Computed values

1. Rh-doped Cu(111)/bcc Ta(110) coincidence interface, lowest-energy site, 1 solute atom per 0.78 nm², 14:10 coincidence of surface unit cells, 10.2° in-plane rotation, Ta strained by 3.1% and -2.7%: r²SCAN (remark: an idealized interface, with no sites tried inside the Ta) nearest Ta neighbour distance from the Rh solute 2.52 Å, nearest Cu neighbour distance from the Rh solute 2.54 Å, q_Bader of the Rh solute -0.79 e, V_Vor(Rh solute) 13.6 Å³